| crystal | case | method | remark | result |
|---|---|---|---|---|
| Be_Ga substitutional defect at the 180° DW on (21$\bar{3}$0) in wz-GaN | an IDB* with a kink every 2½ cells, whose step moves those kinks, charge -1, one defect per 87 Å² of wall | r2SCAN+rVV10 | not checked against measurements; uncorrected for its images' field, which can attract the wall | defect binding energy at the domain wall, where positive values favor binding 0.142 eV; unsigned energy difference of the defect between the two domains 0.000 eV |
| Ba_Al substitutional defect at the 180° DW on (11$\bar{2}$0) in wz-AlN | the armchair inversion boundary, charge -1, one defect per 107 Å² of wall | r2SCAN on r2SCAN+rVV10 geometries | not checked against measurements; a deeper place may be missing; uncorrected for its images' field, which can attract the wall | defect binding energy at the domain wall, where positive values favor binding 0.079 eV |